With mBEEF, we obtain for the (010) surface of WIrRh (P21/m) (4.3 Å film) (remark: doubtful: it includes the strain energy of another functional's geometry) a surface energy of 2.5 J/m².

Calculations on monoclinic Al5P2As2Sb(010) surface (No. 8) (film thickness 6.0 Å) with PET-OMAD-S (machine-learned potential) yield a surface energy of 0.8 J/m².